a collision-limit estimate on ωB97M-V//PBE0-D3(BJ) run on gas-phase reaction Ti(NMe2)3(NC4H8) → Ti(NMe2)3 + NC4H8, NC4H8: pyrrolidino (remark: not checked against measurements; unsure, as CCSD(T) disagrees) finished: log10(k∞,max/s⁻¹) at 200 °C = -15.2, log10(k∞,max/s⁻¹) at 300 °C = -9.1, log10(k∞,max/s⁻¹) at 400 °C = -4.8